DFT results

CsRbPb2As2 in P3m1; r²SCAN+rVV10; hole mass (in the ab plane): 0.55 m_e; hole mass (along c): 0.34 m_e
tetragonal Ra2SnO4 in No. 139; r2SCAN; hole mass (in the ab plane): 2.0 m_e; hole mass (along c): 1.2 m_e
Sr11Cd6Sb12 in C2/m; r²SCAN+rVV10; hole mass (along b): 0.13 m_e; hole mass (at 24° from the normal to the ab plane): 0.62 m_e; hole mass (at 6° from [10−1]): 1.8 m_e
tetragonal CsBa2SnS4Cl in No. 140; r²SCAN+rVV10; hole mass (in the ab plane): 2.6 m_e; hole mass (along c): 0.94 m_e
rhombohedral K3La3HfSe8 in No. 166; r²SCAN+rVV10; hole mass (in the ab plane): 0.77 m_e; hole mass (along c): 6.2 m_e
Na2MgTe2 in Ibam; r²SCAN+rVV10; hole mass (along c): 0.64 m_e; hole mass (along b): 1.1 m_e; hole mass (along a): 3.9 m_e
orthorhombic Rb2AgCdCl5 in No. 36; r²SCAN+rVV10; hole mass (along a): 2.6 m_e; hole mass (along c): 2.8 m_e
triclinic C9H16Cl2NO8Pr in No. 2; r²SCAN+rVV10; hole mass (along a): 3.4 m_e; hole mass (at 9° from the normal to the ac plane): 17 m_e; hole mass (at 17° from c): 48 m_e
tetragonal Rb2BaNp2S7 in No. 139; r²SCAN+rVV10; hole mass (in the ab plane): 1.0 m_e
trigonal Sc3TeCl7 in No. 156; r²SCAN+rVV10; hole mass (in the ab plane): 2.5 m_e; hole mass (along c): 5.7 m_e
tetragonal Na2CdSiS4 in No. 82; r2SCAN; hole mass (in the ab plane): 1.6 m_e; hole mass (along c): 1.9 m_e
triclinic KFe2VCl8 in No. 2; r²SCAN+U+rVV10; hole mass (at 15° from the normal to the ac plane): 17 m_e; hole mass (at 15° from a): 23 m_e
AgPdF4 in P21/c; r2SCAN; hole mass (at 14° from [101]): 2.0 m_e; hole mass (along b): 4.7 m_e; hole mass (at 12° from [10−1]): 7.9 m_e
rhombohedral Na3PaNp3S8 in No. 166; r2SCAN; hole mass (in the ab plane): 17 m_e
orthorhombic Sr2BiGaTe5 in No. 36; r²SCAN+rVV10; hole mass (along a): 0.37 m_e; hole mass (along c): 0.40 m_e; hole mass (along b): 8.5 m_e
KCr5O8 in C2/m; r²SCAN+U; hole mass (along b): 4.6 m_e; hole mass (at 6° from the normal to the ab plane): 5.2 m_e; hole mass (at 6° from a): 11 m_e
Sr2MnAlO5 in Ima2; r²SCAN+U; hole mass (along a): 3.8 m_e; hole mass (along b): 5.4 m_e; hole mass (along c): 5.7 m_e
monoclinic ScV2O6 in No. 8; r²SCAN+U; hole mass (along b): 4.6 m_e
monoclinic LiCeI3 in No. 11; r²SCAN+U; hole mass (at 7° from a): 2.0 m_e; hole mass (along b): 2.5 m_e; hole mass (at 7° from the normal to the ab plane): 8.4 m_e
triclinic NH4SmHP3O10 in No. 2; r²SCAN+rVV10; hole mass (at 16° from [1−11]): 4.0 m_e; hole mass (at 11° from [10−1]): 5.9 m_e; hole mass (at 13° from b): 18 m_e
trigonal Mg2Al2Te2S3 in No. 164; r²SCAN+rVV10; hole mass (in the ab plane): 0.55 m_e; hole mass (along c): 6.9 m_e
triclinic CuOs2F12 in No. 2; r²SCAN+rVV10; hole mass (at 9° from [011]): 11 m_e; hole mass (at 15° from [110]): 14 m_e; hole mass (at 21° from [1−11]): 25 m_e
triclinic C4H2N3S2 in No. 2; r²SCAN+rVV10; hole mass (at 7° from the normal to the bc plane): 1.8 m_e; hole mass (at 13° from the normal to the ac plane): 4.7 m_e; hole mass (at 13° from c): 9.2 m_e
FrCuScF6 in Imma; r2SCAN; hole mass (along c): 5.1 m_e; hole mass (along b): 11 m_e; hole mass (along a): 12 m_e
Na2CaZn2S4 in C2/m; r2SCAN; hole mass (along b): 0.36 m_e; hole mass (at 3° from c): 3.1 m_e; hole mass (at 3° from the normal to the bc plane): 44 m_e
RbNaZnS2 in C2/c; r²SCAN+rVV10; hole mass (along a): 1.5 m_e; hole mass (along b): 1.6 m_e; hole mass (normal to the ab plane): 2.9 m_e
Sr2Bi2O2Te3 in C2/m; r²SCAN+rVV10; hole mass (at 5° from the normal to the bc plane): 0.20 m_e; hole mass (along b): 0.32 m_e; hole mass (at 5° from c): 1.2 m_e
C12H12Cl3FN4O3S in P1; r²SCAN+rVV10; hole mass (at 3° from the normal to the bc plane): 5.7 m_e; hole mass (at 8° from b): 36 m_e
Sr2HgF6 in Immm; r2SCAN; hole mass (along a): 1.8 m_e; hole mass (along b): 5.8 m_e
monoclinic AgZnCl3 in No. 15; r²SCAN+rVV10; hole mass (at 3° from the normal to the ab plane): 4.8 m_e; hole mass (at 3° from a): 7.1 m_e; hole mass (along b): 9.6 m_e
TlLaGeS4 in P21/m; r²SCAN+rVV10; hole mass (along b): 0.33 m_e; hole mass (along a): 3.2 m_e; hole mass (normal to the ab plane): 20 m_e
monoclinic Pb3WO6 in No. 14; r²SCAN+rVV10; hole mass (at 9° from [10−1]): 1.2 m_e; hole mass (at 5° from [101]): 2.5 m_e; hole mass (along b): 2.5 m_e